[r²SCAN+rVV10] NaCa2P (P63/mmc): formation energy = -0.49 eV per atom
[r²SCAN+rVV10] RbMn₃CrO₈ (R3̄m, #166): formation energy = -2.17 eV per atom
[r2SCAN meta-GGA] LaAuAl (P6̄m2, #187): formation energy = -0.78 eV per atom
[r²SCAN+rVV10] Rb₂TlCoCl₆ (Fm3̄m, #225), NM calculation: formation energy = -1.55 eV per atom
[r²SCAN+rVV10] GdAg₂ (Imma, #74): formation energy = -0.24 eV per atom
[DFT (PBE)] Li₇Al (Im3̄m, #229): formation energy = -0.04 eV per atom
[r2SCAN meta-GGA] Fe5CoB2 (C2/m): formation energy = -0.19 eV per atom
[DFT (PBE)] Nb₂IrB₂ (P4/mnc, #128), NM calculation: formation energy = -0.68 eV per atom
[r2SCAN meta-GGA] LuNiC₂ (P4/nmm, #129): formation energy = -0.35 eV per atom
[r2SCAN meta-GGA] LiScCl₃ (C2/c, #15): formation energy = -2.12 eV per atom
[HSE06 hybrid DFT] Li₂LuYO₄ (Pc, #7): formation energy = -2.99 eV per atom
[r2SCAN meta-GGA] CsHAs₂O₆ (I4̄, #82): formation energy = -1.37 eV per atom
[r2SCAN meta-GGA] Li₃InCl₆ (lithium hexachloroindate) (C2, #5): formation energy = -1.79 eV per atom
[r²SCAN+rVV10] Al₃V(OH)₁₂ (R3̄, #148): formation energy = -1.86 eV per atom
[r²SCAN+U] Cu3FeF6 (R-3): formation energy = -1.71 eV per atom
[r2SCAN meta-GGA] GdCl₃ (gadolinium(III) chloride) (Cmcm, #63): formation energy = -2.60 eV per atom [observed: GdCl3 (P63/m): formation enthalpy -239.6 kcal/mol (298 K, critical evaluation of experiments)]
[r2SCAN meta-GGA] KNiH₃ (Pm3̄m, #221): formation energy = -0.11 eV per atom
[DFT (PBEsol)] Ca₂Pd₄GeAs (Pmn2₁, #31): formation energy = -0.82 eV per atom
[r2SCAN meta-GGA] MnFeCoP (F4̄3m, #216): formation energy = -0.24 eV per atom
[r²SCAN+U] LiVO(AsO4) (Cmme): formation energy = -2.04 eV per atom
[r2SCAN meta-GGA] Ca₂YRuO₆ (P2₁, #4): formation energy = -2.73 eV per atom
[DFT (PBE)] ScTaAlC (P6₃mc, #186): formation energy = -0.57 eV per atom
[r2SCAN meta-GGA] Na₃SbS₄ (sodium tetrathioantimonate) (I4̄2m, #121): formation energy = -0.90 eV per atom
[r²SCAN+rVV10] RuReBr6 (P-31m): formation energy = -0.37 eV per atom
[DFT (PBE)] TbPtSb (F-43m): formation energy = -1.21 eV per atom
[r2SCAN meta-GGA] Cu₂HgAlS₄ (I4̄2m, #121): formation energy = -0.59 eV per atom
[DFT (PBE)] Cs₂Zn₃SnP₄ (P4₂/mcm, #132): formation energy = -0.32 eV per atom
[r2SCAN meta-GGA] RbTlIn2S4 (P4/mcc): formation energy = -0.91 eV per atom
[r2SCAN meta-GGA] Na₆CuPd₂O₆ (Immm, #71): formation energy = -1.23 eV per atom
[DFT (PBE)] Li₃MnF₅ (Cmc2₁, #36): formation energy = -2.71 eV per atom
[r2SCAN meta-GGA] ScZrAsTe (P6₃mc, #186): formation energy = -1.38 eV per atom
[HSE06+D3] Sr₃ICl₅ (R3m, #160): formation energy = -2.66 eV per atom